crystal	symmetry	case	theory	on-site IFC along the stiffest principal axis (rest of the lattice fixed) [eV/Å²]	on-site IFC (intermediate axis, other atoms fixed) [eV/Å²]	smallest eigenvalue of the on-site force-constant matrix with all other atoms held fixed [eV/Å²]
HZO	Pc	carbon–yttrium defect pair (C_O–Y_Zr), polar orthorhombic phase, Hf and Zr in alternate (001) planes, charge +1, at a 3-fold site of O, C1 symmetry, atom: the defect's C, with 2 O, 2 Hf and 1 Y as neighbours	r2SCAN meta-GGA	30.5	17.1	13.1
polar orthorhombic hafnium oxide	Pca21	carbon–vacancy defect pair (C_O–V_O), charge +3, at a 3-fold site of O and a 4-fold site of O, C1 symmetry, atom: the defect's C, with 1 O and 3 Hf as neighbours	r2SCAN meta-GGA	33.9	9.24	4.95